Simulation summary

ScMg3AlO6 [R3m] by LDA → heat of formation -3.33 eV per atom
Nb2CrRu intermetallic [Fm-3m] by r2SCAN → bulk modulus 240 GPa
cesium potassium sodium antimonide CsKNaSb [P-3m1], -3% axial strain in the [11-20] direction by PET-OMat-S (machine-learned potential) → energy relative to the unstrained structure 2.481 meV/atom, uniaxial stress σ (positive in tension) -0.615 GPa
rubidium vanadium bromide RbVBr6 [C2/m], constrained to the CsVBr6 lattice by vdW-DF-cx → theoretical band-gap energy 0.27 eV
SnGe2Pb5 [R3m] by PBEsol → electronic density of states near the Fermi level (within about 0.2 eV) 0.248 states/eV per atom
LaPtBi2 intermetallic [P4/nmm] by r2SCAN → V/N 27.7 Å³/atom
TaPdRhAl intermetallic [I4/mmm] by HSE06 → V/N 14.6 Å³/atom
praseodymium indium selenide PrInSe2 [Amm2] by HSE06 → magnetic moment per atom 0.50 Bohr magnetons per atom